DFT results

With HSE06 on r²SCAN geometries, we obtain for an O atom (neighbours In at 2.11 Å (which has 5 O), In at 2.13 Å (6 O), In at 2.26 Å (7 O), In at 2.31 Å (6 O); 2.81 Å from the defect) at an O vacancy (charge +1; the missing O was bonded to 3 In; nearest metals In at 2.0 Å, In at 2.1 Å, In at 2.3 Å, In at 3.3 Å and Ga at 3.6 Å) in non-crystalline In–Ga–Zn oxide with [In]:[Ga]:[Zn] = 3:1:1 (remark: not checked against measurements; a learned potential made the glass; it may ionize in a larger cell; this form is never the stable one in HSE06) an isotropic ¹⁷O hyperfine coupling of -35.6 MHz, a principal ¹⁷O hyperfine value (smallest in size) of -30.5 MHz, a principal ¹⁷O hyperfine value (middle in size) of -30.7 MHz and a principal ¹⁷O hyperfine value (largest in size) of -45.6 MHz. With HISS, we obtain for a Si dangling bond (backed by two Si and one Ge, a model of the Pb1 centre) near the interface of SiO2 on Si0.75Ge0.25(001) strained to Si (1.0 Å into the Si0.75Ge0.25 from interface 1, total charge 0, reaction: Si• + H2O → Si-OH + H) (remark: one path at one site in one model; the released atom ends up bonded, not free; not checked against measurements) an energy of the initial state relative to the neutral dangling bond alone and H2O in the gas of -0.15 eV, an energy of the transition state relative to the neutral dangling bond alone and H2O in the gas of 1.95 eV and an energy of the final state relative to the neutral dangling bond alone and H2O in the gas of -0.16 eV.